Calculated properties

hexafluorobutadiene adsorbed on bare α-quartz SiO2(0001), closed by siloxane bridges, associative (non-dissociative) adsorption at 0.70 nm⁻²; r2SCAN+rVV10; shortest non-bonded adsorbate C to surface Si distance 3.43 Å